Computed values

## bare, unpassivated (110) RuAl, surface Al atom (bonded to 6 Ru and 3 Al, and to S of the adsorbate; 0.1 Å above the adsorbate-free surface's top heavy atom) beside intact adsorbed SOCl2, θ = 1.00 nm⁻²
r2SCAN+rVV10 results
remark: partly dissociated, with a bond stretched by over 18%; at best metastable, as a reacted form is lower
min. Al-Ru bond distance: 2.56 angstrom
d$_{max}$(Al–Ru): 2.66 angstrom
shortest Al–Al bond: 2.95 angstrom
d$_{max}$(Al–Al): 3.00 angstrom
Al–S bond length to the adsorbate: 2.57 angstrom